Calculated properties

- thermal ALD of TiSi2 on Si-terminated C49-TiSi2(021) (axes a < c < b) from Ti(N(CH3)2)2Cl2, then SiCl4, then H2, doses: 10 Pa for 2 s then 100 Pa for 10 s then 100 Pa for 10 s, with 5 s purges: a mean-field microkinetic model on optB88-vdW//rev-vdW-DF2 (worse than guessing on published processes) (remark: this model missed its lab check; growth from the precursor alone may be false; the model has no sink for the precursor's carbon, so any that stays limits growth; no growth of TiSi2, with solid TiC favoured; that may be false, as this functional puts deposition too far uphill; the precursor alone deposits more if its residues can form a compound) net growth per cycle of silicon at a deposition temperature of 400 °C 0.14 atoms/nm², net growth per cycle of titanium at a deposition temperature of 400 °C 0.14 atoms/nm²